First-principles data

| crystal | system | theory | remark | electron affinity χ [eV] |
|---|---|---|---|---|
| SbScSeTe₂ | 2D sheet | GGA-PBEsol | doubtful | 4.88 |
| ordered W₀.₅Mo₀.₅Se₁.₅Te₀.₅ | 2D sheet | optB88-vdW | doubtful | 4.27 |